Within HSE06, Pb<sub>3</sub>IBrF<sub>4</sub> (I4mm) is found to have a computed band gap of 3.45 eV.

Within PBEsol, ThGa<sub>2</sub> (P6/mmm) is found to have a phonon-limited resistivity at 300 K along the best direction of 15.54 μΩ cm, a ratio of the highest to the lowest resistivity by direction of 1.61, a phonon-limited resistivity at 77 K by Ziman's formula of 3.38 μΩ cm, a rise of the phonon-limited resistivity with temperature at 300 K of 0.35 % per K, a Drude lifetime of the electrons at 300 K of 37.0 fs and a plasma energy in PBEsol of 2.73 eV.